Calculated properties

Formula, Space group, System, Functional, N(E) within ~0.2 eV of EF [states/eV per atom]
TaMn4Rh, F-43m, -, HSE06, 0.526
AlLa2Si2, Immm, lattice fixed to that of La2InSi2, MS0, 0.648